DFT-PBEsol gives the Ba-In-Al-Ga compound BaIn6AlGa in No. 99 (remark: doubtful: the cell and its end members may not have kept one structure) a formation energy referenced to the P4/mmm phases of BaIn6Ga2 and BaIn6Al2 of -0.019 meV per atom.